Relaxed structures from a DFT study of a Ga vacancy near the interface of SiO2 on the polar faces of Al0.25Ga0.75N

They can include metastable forms and reference structures, such as a clean host or a free molecule. Learned potentials proposed many of the starting structures, and made any amorphous part.

A periodic cell (Al20Ga58H6N75O73Si33, charge +2, net moment 1 μB), relaxed in r2SCAN:
265
Lattice="11.4786 0 0 -0.4415 11.4701 0 0.8757 -0.6175 24.9292" pbc="T T T"
N 8.642 7.167 0.47
N 5.639 7.781 0.479
N 9.417 4.107 0.626
N 6.269 4.894 0.667
N 0.192 6.472 0.655
N 7.222 1.842 0.802
N 1.064 3.425 0.809
N 3.307 5.755 0.775
N 10.832 9.574 0.845
N 7.819 10.305 0.821
N 1.93 0.535 0.9
N 10.438 1.099 0.888
N 4.171 2.73 0.909
N 3.905 9.977 1.048
N 4.486 11.011 0.975
Ga 8.084 5.407 1.232
Ga 11.142 4.695 1.312
Ga 10.345 7.727 1.294
Ga 7.194 8.476 1.295
Al 1.057 10.23 1.314
Ga 6.89 0.048 1.416
Ga 9.041 2.351 1.374
Ga 2.826 3.98 1.432
Al 5.086 6.248 1.359
Ga 3.671 1.024 1.532
Al 0.599 1.715 1.483
Ga 5.96 3.182 1.465
Ga 1.85 6.761 1.508
Al 9.522 10.84 1.452
N 8.071 5.453 3.204
N 10.313 7.733 3.236
N 7.192 8.487 3.24
N 1.145 10.007 3.181
N 6.799 0.097 3.316
N 0.65 1.669 3.329
N 9 2.398 3.308
N 11.197 4.707 3.254
N 5.052 6.234 3.261
N 1.981 7.022 3.347
N 9.472 10.8 3.307
N 3.749 0.908 3.403
N 5.947 3.224 3.371
N 2.841 4.025 3.352
N 4.149 9.242 3.487
Ga 9.416 4.205 3.924
Al 6.357 4.995 3.926
Ga 8.533 7.232 3.907
Al 5.443 8.02 3.912
Al 2.447 8.804 3.945
Ga 10.814 9.514 3.899
Ga 1.963 0.356 3.956
Ga 10.344 1.13 3.958
Ga 7.236 1.888 3.986
Ga 4.172 2.71 4.018
Ga 1.06 3.461 3.976
Al 3.334 5.761 3.962
Ga 0.147 6.48 3.963
Ga 7.687 10.262 3.951
Ga 4.599 10.997 4.002
N 6.361 4.974 5.815
N 3.268 5.769 5.839
N 5.471 8.01 5.831
N 10.799 9.525 5.827
N 1.955 0.351 5.867
N 10.343 1.123 5.875
N 7.22 1.851 5.907
N 4.146 2.681 5.927
N 1.022 3.46 5.892
N 9.471 4.217 5.862
N 0.203 6.449 5.891
N 8.557 7.25 5.851
N 2.393 8.745 5.866
N 7.648 10.316 5.89
N 4.632 11.046 5.951
Al 6.796 0.101 6.529
Ga 3.728 0.86 6.53
Ga 0.635 1.638 6.518
Ga 9.005 2.407 6.488
Ga 5.936 3.203 6.535
Ga 2.804 3.98 6.509
Al 11.201 4.696 6.497
Ga 8.11 5.469 6.541
Al 1.951 6.991 6.469
Ga 10.323 7.756 6.502
Ga 7.208 8.506 6.543
Al 4.171 9.258 6.451
Ga 1.073 10.038 6.517
Ga 9.454 10.791 6.486
Ga 5.056 6.251 6.551
N 6.795 0.117 8.415
N 0.67 1.588 8.448
N 9.001 2.392 8.398
N 2.828 3.927 8.428
N 11.202 4.67 8.369
N 1.95 6.956 8.356
N 10.303 7.778 8.437
N 4.206 9.235 8.377
N 9.466 10.775 8.412
N 3.691 0.899 8.47
N 5.893 3.234 8.475
N 8.061 5.448 8.488
N 5.087 6.244 8.531
N 7.168 8.487 8.497
N 1.085 10.106 8.462
Ga 2.409 8.764 8.936
Ga 10.331 1.109 9.017
Al 4.139 2.686 8.982
Ga 0.14 6.466 8.986
Ga 7.687 10.288 9.046
Al 1.978 0.379 9.095
Ga 7.235 1.914 9.068
Ga 1.051 3.398 9.088
Ga 9.438 4.17 9.062
Ga 3.299 5.691 9.078
Ga 8.543 7.243 9.146
Ga 10.801 9.544 9.124
Ga 4.585 11.044 9.051
Al 6.347 4.958 9.178
Al 5.446 8.014 9.178
N 4.103 2.739 10.811
N 10.319 1.122 10.916
N 0.172 6.488 10.907
N 2.381 8.687 10.858
N 2.01 0.394 11.038
N 7.275 1.918 11.011
N 1.011 3.31 11.027
N 9.451 4.105 10.968
N 7.717 10.293 10.959
N 4.55 11.026 11.038
N 6.334 4.939 11.135
N 3.223 5.727 11.054
N 8.56 7.241 11.082
N 10.847 9.578 11.114
Al 1.895 6.96 11.217
N 5.364 8.078 11.167
Ga 3.826 1.008 11.541
Ga 6.81 0.113 11.554
Al 0.568 1.538 11.611
Al 9.039 2.371 11.602
Ga 5.839 3.087 11.608
Ga 11.216 4.674 11.568
Ga 1.203 10.047 11.608
Ga 9.455 10.833 11.584
Ga 2.768 3.899 11.696
Ga 8.178 5.408 11.706
Ga 7.237 8.537 11.716
Al 3.963 9.333 11.663
Ga 4.989 6.221 11.845
Ga 10.351 7.741 11.789
O 5.083 1.963 13.045
O 2.659 9.709 13.099
O 11.717 0.932 13.22
H 2.818 3.808 13.214
O 6.941 -0.079 13.325
O 9.32 2.123 13.294
O 11.391 5.128 13.311
H 10.556 7.853 13.302
O 8.691 5.233 13.423
O 7.534 8.897 13.487
O 4.962 6.061 13.676
O 9.085 11.024 13.784
Si 10.301 1.065 14.003
Si 7.499 10.391 14.069
Si 10.082 5.219 14.233
Si 5.2 2.265 14.652
O 3.24 7.691 14.728
Si 2.969 9.272 14.675
O 6.374 3.403 14.8
O 4.357 10.051 14.878
Si 4.129 6.354 15.025
O 3.718 2.69 15.139
O 10.076 6.537 15.218
O 10.15 3.988 15.278
O 3.004 5.211 15.328
O 10.63 1.439 15.54
O 5.618 1.017 15.574
O 6.886 10.44 15.586
O 1.154 3.225 15.735
O 1.796 9.604 15.741
Si 5.341 10.911 15.823
Si 2.696 3.711 15.856
O 7.735 5.537 15.942
Si 11.068 2.935 16.053
Si 7.112 4.024 16.111
Si 8.912 6.63 16.314
O 5.043 6.56 16.397
O 8.527 8.215 16.528
O 10.783 9.639 16.548
O 8.123 2.952 16.791
Si 0.838 9.405 17.038
O 5.92 4.226 17.199
Si 9.368 9.364 17.305
O 4.771 10.591 17.306
O 3.022 3.675 17.428
O 10.625 3.032 17.625
O 8.535 10.726 17.628
Si 5.578 5.722 17.713
O 9.444 6.17 17.782
O 0.971 7.931 17.753
Si 9.072 2.926 18.117
O 1.244 10.548 18.142
O 6.9 6.235 18.569
Si 3.092 4.58 18.739
Si 5.267 -0.329 18.81
O 1.782 5.536 18.821
O 4.37 5.578 18.779
O 9.803 8.882 18.804
Si 8.383 0.033 18.932
O 8.91 1.545 18.941
Si 8.422 5.739 18.96
O 6.797 0.052 19.066
O 4.369 0.998 19.059
O 8.579 4.127 19.108
Si 1.333 7.062 19.084
Si 1.464 -0.348 19.645
O 2.598 7.832 19.761
O 4.363 9.888 19.772
O 1.927 1.181 19.865
O 3.243 3.457 19.898
Si 3.397 1.859 20.047
Si 9.818 9.811 20.132
O 10.964 10.943 20.097
O 11.593 6.93 20.164
O 8.933 6.439 20.338
O 8.422 10.636 20.259
Si 3.106 9.165 20.479
O 1.905 10.218 20.669
Si 10.239 7.124 21
O 10.006 8.709 21.285
O 4.039 1.719 21.536
O 6.056 0.025 21.807
O 3.514 8.752 22.015
Ga 6.313 10.008 22.45
Si 5.213 1.22 22.496
O 10.321 6.495 22.549
O 6.071 8.265 22.776
O 1.333 7.399 23.004
O 6.047 2.463 23.178
O 8.855 3.791 23.218
O 7.752 6.058 23.246
O 1.73 0.384 23.327
O 10.462 1.801 23.324
O 11.553 4.22 23.277
O 2.798 4.883 23.291
Si 2.688 8.19 23.271
O 5.439 5.669 23.352
O 8.679 8.263 23.54
O 7.61 10.664 23.499
Ga 1.115 5.644 23.571
O 10.298 10.285 23.579
O 4.394 0.365 23.698
Si 10.301 3.336 23.735
Ga 7.124 3.951 23.67
Si 9.191 6.739 23.674
Si 6.444 7.001 23.713
Ga 11.465 0.446 23.85
Si 3.966 5.627 24.038
Si 8.852 9.788 24.001
Si 2.954 -0.238 24.1
O 2.474 9.533 24.246
O 3.587 7.237 24.272
H 8.084 1.201 24.708
H 1.975 2.821 24.714
H 5.114 2.116 24.82
H 11.635 9.002 24.753

A periodic cell (Al20Ga58H6N75O73Si33, charge +2, net moment 1 μB), relaxed in r2SCAN:
265
Lattice="11.4786 0 0 -0.4415 11.4701 0 0.8757 -0.6175 24.9292" pbc="T T T"
N 8.641 7.154 0.472
N 5.64 7.781 0.486
N 5.044 10.602 0.532
N 9.425 4.12 0.632
N 6.262 4.883 0.671
N 0.191 6.476 0.66
N 7.246 1.869 0.79
N 1.06 3.44 0.816
N 3.308 5.749 0.774
N 7.895 10.296 0.799
N 3.929 10.766 0.812
N 1.858 0.561 0.898
N 10.426 1.109 0.889
N 4.163 2.678 0.932
N 10.823 9.558 0.851
Ga 8.078 5.406 1.238
Ga 11.145 4.711 1.321
Ga 10.339 7.72 1.3
Ga 7.201 8.488 1.283
Al 1.004 10.257 1.308
Ga 7.026 0.076 1.414
Ga 9.053 2.374 1.38
Ga 2.83 3.973 1.431
Al 5.086 6.247 1.359
Al 0.568 1.743 1.494
Ga 5.95 3.169 1.466
Ga 1.854 6.773 1.503
Al 9.548 10.843 1.463
Ga 3.591 0.992 1.573
N 8.068 5.456 3.208
N 10.31 7.734 3.241
N 7.193 8.495 3.232
N 1.143 10.016 3.169
N 6.809 0.103 3.297
N 0.643 1.679 3.338
N 8.999 2.406 3.313
N 11.195 4.712 3.262
N 5.05 6.235 3.26
N 1.979 7.024 3.346
N 9.477 10.807 3.316
N 3.74 0.907 3.426
N 5.945 3.224 3.372
N 2.841 4.026 3.352
N 4.142 9.244 3.447
Ga 9.415 4.212 3.93
Al 6.354 4.998 3.927
Ga 8.527 7.236 3.907
Al 5.435 8.03 3.895
Al 2.452 8.809 3.931
Ga 10.813 9.513 3.902
Ga 1.948 0.357 3.97
Ga 10.34 1.137 3.968
Ga 7.235 1.893 3.988
Ga 4.171 2.715 4.022
Ga 1.059 3.469 3.983
Al 3.332 5.765 3.959
Ga 0.149 6.484 3.966
Ga 7.69 10.262 3.953
Ga 4.601 10.985 3.973
N 6.359 4.976 5.816
N 3.266 5.772 5.838
N 5.468 8.014 5.82
N 10.799 9.527 5.829
N 1.95 0.353 5.875
N 10.341 1.127 5.883
N 7.219 1.853 5.908
N 4.144 2.684 5.929
N 1.021 3.464 5.897
N 9.469 4.22 5.867
N 0.202 6.453 5.893
N 8.554 7.253 5.851
N 2.392 8.75 5.858
N 7.648 10.319 5.889
N 4.634 11.048 5.934
Al 4.17 9.263 6.442
Al 6.793 0.103 6.526
Ga 3.731 0.859 6.525
Ga 0.633 1.643 6.525
Ga 9.003 2.411 6.493
Ga 5.935 3.206 6.536
Ga 2.803 3.984 6.511
Al 11.201 4.7 6.501
Ga 8.107 5.473 6.542
Ga 5.054 6.257 6.547
Al 1.951 6.996 6.467
Ga 10.321 7.758 6.503
Ga 7.203 8.508 6.54
Ga 1.073 10.037 6.52
Ga 9.453 10.793 6.488
N 6.793 0.118 8.412
N 8.999 2.394 8.401
N 2.828 3.929 8.43
N 11.201 4.672 8.372
N 1.949 6.96 8.354
N 10.302 7.78 8.438
N 4.205 9.238 8.372
N 9.465 10.776 8.413
N 3.691 0.899 8.466
N 0.669 1.59 8.452
N 5.892 3.236 8.476
N 8.059 5.45 8.489
N 5.086 6.247 8.528
N 7.166 8.488 8.494
N 1.084 10.107 8.464
Ga 2.409 8.765 8.936
Ga 10.329 1.11 9.02
Al 4.138 2.686 8.981
Ga 0.14 6.469 8.987
Ga 7.685 10.29 9.045
Al 1.979 0.38 9.095
Ga 7.233 1.914 9.069
Ga 1.051 3.4 9.091
Ga 9.436 4.172 9.064
Ga 3.298 5.694 9.077
Ga 8.54 7.245 9.146
Ga 10.8 9.545 9.126
Ga 4.583 11.045 9.05
Al 6.345 4.96 9.177
Al 5.444 8.016 9.175
N 4.102 2.739 10.811
N 10.318 1.122 10.918
N 0.172 6.489 10.908
N 2.381 8.688 10.859
N 2.011 0.395 11.039
N 7.273 1.918 11.012
N 1.01 3.311 11.029
N 9.449 4.105 10.969
N 7.715 10.293 10.957
N 4.549 11.026 11.037
N 6.332 4.939 11.135
N 3.222 5.728 11.053
N 8.558 7.241 11.082
N 10.846 9.579 11.116
Al 1.895 6.961 11.219
N 5.363 8.079 11.166
Ga 3.827 1.009 11.544
Ga 6.808 0.113 11.554
Al 0.568 1.538 11.612
Al 9.038 2.371 11.603
Ga 5.837 3.087 11.608
Ga 11.214 4.674 11.569
Ga 1.202 10.048 11.607
Ga 9.453 10.833 11.586
Ga 2.768 3.9 11.696
Ga 8.177 5.408 11.706
Ga 7.235 8.538 11.714
Al 3.962 9.334 11.665
Ga 4.988 6.222 11.845
Ga 10.35 7.741 11.789
O 5.077 1.954 13.044
O 2.664 9.707 13.104
O 11.716 0.933 13.221
H 2.822 3.811 13.214
O 6.937 -0.082 13.325
O 9.318 2.123 13.294
O 11.387 5.124 13.312
H 10.556 7.848 13.303
O 8.688 5.229 13.423
O 7.534 8.895 13.485
O 4.959 6.057 13.676
O 9.083 11.023 13.778
Si 10.299 1.064 14.002
Si 7.498 10.389 14.067
Si 10.078 5.213 14.234
Si 5.193 2.252 14.652
O 3.23 7.68 14.728
Si 2.967 9.262 14.681
O 6.369 3.389 14.801
O 4.361 10.03 14.892
Si 4.124 6.346 15.025
O 3.711 2.679 15.137
O 10.072 6.531 15.219
O 10.146 3.982 15.279
O 3.002 5.2 15.327
O 10.625 1.433 15.541
O 5.606 1.003 15.575
O 6.889 10.438 15.585
O 1.149 3.218 15.738
O 1.795 9.596 15.748
Si 5.343 10.898 15.83
Si 2.691 3.702 15.856
O 7.732 5.525 15.942
Si 11.063 2.929 16.055
Si 7.108 4.012 16.111
Si 8.908 6.62 16.316
O 5.039 6.551 16.398
O 8.525 8.205 16.531
O 10.783 9.632 16.56
O 8.118 2.938 16.791
Si 0.839 9.398 17.048
O 5.916 4.216 17.199
Si 9.365 9.352 17.311
O 4.787 10.575 17.318
O 3.021 3.665 17.428
O 10.619 3.022 17.626
O 8.525 10.71 17.637
Si 5.575 5.712 17.713
O 9.441 6.157 17.782
O 0.975 7.924 17.764
Si 9.066 2.913 18.118
O 1.249 10.538 18.153
O 6.897 6.225 18.568
Si 3.091 4.569 18.74
Si 5.266 -0.342 18.821
O 1.782 5.527 18.822
O 4.369 5.567 18.78
O 9.799 8.867 18.809
Si 8.378 0.02 18.943
O 8.906 1.532 18.943
Si 8.419 5.726 18.961
O 6.793 0.041 19.094
O 4.365 0.987 19.052
O 8.571 4.114 19.109
Si 1.339 7.052 19.093
Si 1.466 -0.364 19.659
O 2.603 7.818 19.776
O 4.355 9.884 19.791
O 1.932 1.163 19.884
O 3.238 3.445 19.897
Si 3.401 1.847 20.049
Si 9.817 9.796 20.137
O 10.963 10.929 20.1
O 11.596 6.917 20.17
O 8.933 6.423 20.338
O 8.422 10.622 20.267
Si 3.106 9.15 20.503
O 1.897 10.196 20.686
Si 10.239 7.107 21.002
O 10.004 8.691 21.288
O 4.065 1.715 21.528
O 6.073 0.018 21.864
O 3.506 8.734 22.041
Si 5.218 1.221 22.514
O 10.323 6.466 22.547
Ga 6.4 10.023 22.473
O 6.107 8.285 22.775
O 1.315 7.411 23.029
O 6.05 2.468 23.194
O 8.871 3.813 23.225
O 1.728 0.429 23.305
O 10.44 1.796 23.339
O 11.575 4.2 23.283
O 2.797 4.919 23.285
O 5.417 5.718 23.345
O 7.744 6.055 23.253
Si 2.667 8.204 23.3
O 7.769 10.696 23.408
O 8.714 8.249 23.542
Ga 1.106 5.65 23.576
O 10.406 10.246 23.576
O 4.369 0.393 23.714
Si 10.31 3.336 23.743
Ga 7.137 3.944 23.678
Si 9.195 6.716 23.676
Si 6.445 7.016 23.717
Ga 11.47 0.452 23.845
Si 3.96 5.653 24.049
Si 8.943 9.773 23.978
Si 2.927 -0.21 24.102
O 3.559 7.262 24.333
O 2.44 9.557 24.258
H 8.118 1.222 24.696
H 1.963 2.831 24.72
H 5.096 2.058 24.844
H 11.615 8.999 24.76

A periodic cell (Al20Ga58H6N75O73Si33, net moment 1 μB), relaxed in r2SCAN:
265
Lattice="11.4786 0 0 -0.4415 11.4701 0 0.8757 -0.6175 24.9292" pbc="T T T"
N 5.081 10.636 0.435
N 8.637 7.147 0.483
N 5.647 7.766 0.506
N 9.432 4.113 0.659
N 6.243 4.875 0.724
N 0.222 6.444 0.689
N 3.967 10.811 0.72
N 7.237 1.865 0.82
N 3.274 5.855 0.845
N 7.909 10.293 0.813
N 1.849 0.319 0.921
N 10.416 1.093 0.924
N 1.074 3.363 0.856
N 10.835 9.54 0.893
N 4.104 2.691 0.982
Ga 8.072 5.39 1.242
Ga 11.197 4.71 1.334
Ga 10.374 7.687 1.286
Ga 7.22 8.471 1.283
Ga 7.035 0.064 1.424
Ga 9.06 2.372 1.398
Al 5.051 6.252 1.397
Al 1.164 9.878 1.446
Al 0.611 1.623 1.493
Ga 5.913 3.152 1.482
Ga 2.789 4.075 1.46
Ga 1.901 7.377 1.47
Al 9.585 10.811 1.479
Ga 3.53 0.963 1.563
N 8.059 5.44 3.227
N 7.186 8.479 3.246
N 6.797 0.087 3.31
N 8.992 2.39 3.339
N 11.189 4.686 3.287
N 5.042 6.226 3.302
N 10.309 7.713 3.259
N 9.464 10.787 3.342
N 3.719 0.886 3.431
N 0.646 1.648 3.353
N 5.931 3.206 3.397
N 2.832 4.014 3.391
N 1.973 6.996 3.449
N 1.105 10.008 3.358
N 4.128 9.227 3.536
Ga 9.416 4.202 3.929
Al 6.342 4.985 3.931
Ga 8.535 7.22 3.902
Al 5.43 8.013 3.915
Ga 10.799 9.491 3.939
Ga 1.93 0.324 4.002
Ga 10.341 1.117 3.965
Ga 7.226 1.88 3.989
Ga 4.148 2.697 4.014
Ga 1.052 3.446 3.976
Al 3.291 5.768 3.966
Ga 0.186 6.466 3.951
Al 2.424 8.766 3.994
Ga 7.681 10.247 3.953
Ga 4.581 10.979 3.975
N 6.356 4.959 5.832
N 5.471 7.996 5.849
N 1.946 0.353 5.923
N 10.335 1.113 5.896
N 7.213 1.84 5.921
N 4.139 2.667 5.941
N 1.013 3.448 5.91
N 9.461 4.206 5.882
N 3.269 5.75 5.875
N 0.187 6.435 5.921
N 8.545 7.237 5.864
N 2.391 8.737 5.938
N 10.774 9.509 5.879
N 7.637 10.306 5.904
N 4.628 11.045 5.956
Al 4.169 9.252 6.434
Al 6.785 0.092 6.526
Ga 3.725 0.851 6.532
Ga 0.625 1.636 6.529
Ga 8.998 2.4 6.486
Ga 5.926 3.19 6.529
Ga 2.797 3.968 6.505
Al 11.194 4.689 6.498
Ga 8.102 5.458 6.539
Ga 5.048 6.238 6.547
Al 1.941 6.973 6.468
Ga 10.314 7.733 6.504
Ga 7.203 8.493 6.541
Ga 1.06 10.028 6.521
Ga 9.441 10.782 6.492
N 6.789 0.11 8.421
N 8.993 2.385 8.407
N 2.821 3.912 8.439
N 11.193 4.655 8.383
N 1.943 6.94 8.378
N 4.209 9.229 8.383
N 9.454 10.771 8.429
N 3.686 0.889 8.488
N 0.657 1.584 8.469
N 5.886 3.226 8.484
N 8.054 5.438 8.499
N 5.085 6.236 8.544
N 10.29 7.765 8.452
N 7.164 8.478 8.507
N 1.072 10.097 8.481
Ga 2.407 8.757 8.91
Ga 10.321 1.105 9.018
Al 4.133 2.676 8.979
Ga 0.128 6.454 8.977
Ga 7.677 10.279 9.04
Ga 4.58 11.033 9.04
Al 1.965 0.369 9.084
Ga 7.228 1.907 9.061
Ga 1.046 3.392 9.09
Ga 9.43 4.161 9.063
Ga 3.299 5.676 9.069
Ga 8.534 7.232 9.146
Ga 10.789 9.531 9.113
Al 6.341 4.95 9.176
Al 5.442 8.005 9.171
N 4.097 2.73 10.816
N 2.38 8.682 10.844
N 10.312 1.119 10.925
N 0.165 6.482 10.906
N 1.995 0.383 11.036
N 7.272 1.913 11.009
N 1.008 3.307 11.037
N 9.446 4.099 10.977
N 7.708 10.287 10.959
N 4.545 11.018 11.041
N 6.328 4.934 11.144
N 3.222 5.718 11.059
N 8.553 7.233 11.087
N 10.837 9.568 11.114
Al 1.893 6.953 11.172
N 5.361 8.072 11.173
Ga 6.802 0.111 11.545
Ga 3.807 0.991 11.496
Al 0.563 1.536 11.608
Al 9.032 2.366 11.603
Ga 5.838 3.084 11.603
Ga 11.213 4.672 11.566
Ga 1.194 10.031 11.577
Ga 9.449 10.826 11.562
Ga 2.765 3.895 11.699
Ga 8.174 5.403 11.707
Ga 7.233 8.531 11.71
Al 3.956 9.322 11.654
Ga 4.983 6.219 11.845
Ga 10.347 7.732 11.783
O 5.118 2.002 13.053
O 2.669 9.68 13.091
O 11.72 0.958 13.229
H 2.82 3.807 13.219
O 6.948 -0.08 13.317
O 9.31 2.129 13.3
O 11.392 5.138 13.309
H 10.551 7.849 13.297
O 8.692 5.248 13.43
O 7.55 8.897 13.48
O 4.959 6.089 13.686
O 9.093 11.032 13.794
Si 10.301 1.077 14.004
Si 7.513 10.393 14.055
Si 10.085 5.239 14.231
Si 5.23 2.308 14.649
Si 2.975 9.299 14.676
O 6.387 3.46 14.81
O 3.278 7.729 14.796
O 4.337 10.127 14.869
Si 4.145 6.373 15.046
O 3.744 2.711 15.148
O 10.082 6.556 15.217
O 10.166 4.01 15.278
O 3.014 5.231 15.339
O 10.636 1.46 15.541
O 5.68 1.066 15.562
O 6.893 10.44 15.566
O 1.173 3.238 15.731
O 1.773 9.629 15.71
Si 5.364 10.955 15.797
Si 2.714 3.727 15.861
Si 11.084 2.954 16.047
O 7.743 5.568 15.95
Si 7.131 4.054 16.125
Si 8.921 6.66 16.317
O 5.061 6.556 16.419
O 8.529 8.242 16.521
O 10.759 9.699 16.513
O 8.151 2.981 16.787
Si 0.808 9.41 17.003
O 5.948 4.233 17.228
Si 9.358 9.407 17.292
O 4.821 10.649 17.282
O 3.041 3.681 17.431
O 10.652 3.062 17.62
O 0.878 7.901 17.649
O 8.508 10.758 17.61
Si 5.588 5.725 17.743
O 9.452 6.198 17.78
Si 9.099 2.954 18.116
O 1.244 10.516 18.13
O 6.91 6.249 18.586
Si 3.085 4.585 18.748
Si 5.292 -0.269 18.786
O 1.774 5.545 18.775
O 4.374 5.573 18.799
O 9.813 8.925 18.779
Si 8.396 0.065 18.937
O 8.946 1.571 18.929
O 4.393 1.062 19.006
Si 8.441 5.766 18.971
Si 1.305 7.077 18.999
O 6.812 0.121 19.088
O 8.603 4.153 19.104
O 2.597 7.901 19.523
Si 1.493 -0.366 19.639
O 4.367 9.935 19.688
O 1.964 1.162 19.839
O 3.222 3.462 19.908
Si 3.421 1.862 20.049
O 11.603 6.965 20.118
Si 9.839 9.834 20.125
O 10.992 10.958 20.084
O 8.456 10.671 20.238
O 8.96 6.467 20.332
Si 3.137 9.15 20.367
O 1.934 10.192 20.646
Si 10.272 7.139 21.012
O 10.035 8.728 21.265
O 4.087 1.684 21.51
O 3.591 8.576 21.8
O 6 -0.079 21.951
O 10.334 6.501 22.537
Si 5.183 1.178 22.57
Ga 6.335 9.961 22.648
O 6.13 8.195 22.778
O 1.424 7.259 22.911
Si 2.76 8.111 23.103
O 6.034 2.419 23.219
O 8.804 3.77 23.286
O 11.511 4.23 23.27
O 7.785 6.073 23.256
O 1.727 0.467 23.386
O 10.432 1.802 23.358
O 2.842 4.751 23.374
O 5.531 5.497 23.422
O 7.787 10.691 23.396
O 8.759 8.27 23.543
O 10.416 10.273 23.57
Ga 7.052 3.956 23.719
Ga 1.174 5.574 23.663
Si 9.219 6.736 23.687
Si 6.446 6.942 23.748
O 4.307 0.422 23.767
Si 10.276 3.342 23.772
Ga 11.469 0.472 23.89
O 2.475 9.512 23.909
O 3.785 7.19 23.982
Si 8.967 9.787 23.992
Si 2.899 -0.327 24.105
Si 4.001 5.561 24.079
H 8.111 1.232 24.725
H 2 2.761 24.761
H 11.709 8.996 24.801
H 5.019 2.064 24.893
